DFT results

Compound; Symmetry; Functional; Sommerfeld coefficient γ [mJ/(mol K²)]
Sn5Sr; Immm, orthorhombic; PBEsol with the coupling to phonons; 11.03
LuPdZn; P-62m; PBEsol with the coupling to phonons; 8.34